- orthorhombic ThHf (Pnma): r2SCAN net magnetization 0.00 Bohr magnetons per atom
- tetragonal Ba₂CuBi₃ (I4mm): a learned potential, which relaxed it where DFT didn't volume from machine-learning force field relaxation without DFT refinement 32.81 Å^3/atom, formation energy ΔEf predicted by a machine-learned interatomic potential (MLIP) for its own relaxed structure -0.681 eV per atom, MLIP hull distance at the MLIP-optimized geometry 85 meV atom⁻¹
- chalcopyrite CdGeP₂ (I-42d): a calculation of effective masses (r2SCAN on HSE06's structure, without spin-orbit coupling) avg. mh* 0.35 mₑ, electron density-of-states effective mass 0.11 mₑ, smallest principal value of the conduction-band effective mass tensor 0.10 mₑ, electron effective mass in the heaviest direction 0.12 mₑ, vertical energy gap from the conduction band edge to the next band up 0.43 eV, hole density-of-states effective mass 0.36 mₑ
- monoclinic PdAsSe (C2/c): r2SCAN+rVV10 ρ 6.77 g/cc, energy relative to the most stable decomposition products 53 meV atom⁻¹, energy of cohesion 3.75 eV per atom [experiment: PdAsSe (kalungaite, Pa-3): density 7.59 g/cm³ (calculated from X-ray cell, natural mineral)]
- scheelite-type LuAsO₄: HSE06 calculated band gap Eg 5.87 eV
- orthorhombic Tl₂Ag₂SiSe₄ (Ibam): r2SCAN net magnetization 0.00 Bohr magnetons per atom
- trigonal Pb₃InS₃I (P3m1): r2SCAN+rVV10 ρ 6.78 g/cc, energy relative to the most stable decomposition products 51 meV atom⁻¹, energy of cohesion 3.43 eV per atom
- LiSCN (C2/m): r2SCAN+rVV10 low-frequency dielectric constant 7.1